When diffusion of the Al vacancy along the coincidence interface of CoAl(110) with Si-terminated 3C-SiC(111) (8:11 surface unit cells, twist angle 12.4°, in-plane strain in SiC of 3.1% and -3.3%) is calculated with PBEsol (remark: the same calculation in r2SCAN missed its lab check; an idealized interface; not relaxed in its magnetic state; the interface was relaxed in a higher electronic state), the point-defect segregation energy from bulk CoAl (negative if exothermic) is -0.98 eV.